First-principles data

## interstitial O at the asymmetric 48.9° Σ51 (1 4̄ 0)/(1̄0 2̄ 7) grain boundary in bcc Mo, site ranked 115 of 121 from the most stable by a learned potential, 0.81 solute atoms per nm²
r2SCAN results
d_min(O-Mo): 2.02 angstrom
Bader partial charge on the O solute: -1.26 e
Voronoi volume of the O solute: 10.5 Å^3